Within PET-OMat-S (machine-learned potential), Ni2SSe in P-6m2 is found to have a formation enthalpy of -0.24 eV per atom.
Within DFT-PBEsol, the (11-20) surface of HfMoN2 in P-6m2 (7.3 Å film) is found to have a work function Φ of 4.09 eV.
A nanosheet of orthorhombic ordered W₀.₅Mo₀.₅Te₂ in Pmmn (1L) was studied in rev-vdW-DF2, where its avg. NN distance rNN equals 2.730 Å, its height difference Δz between the highest and lowest atoms equals 3.635 Å, its unit-cell edge length a equals 3.532 Å and its lattice parameter b equals 6.118 Å.
Within r2SCAN+rVV10, trigonal NbSiC₂ in P3m1 is found to have a density of states within about 0.4 eV of the Fermi energy of 0.202 states/eV per atom.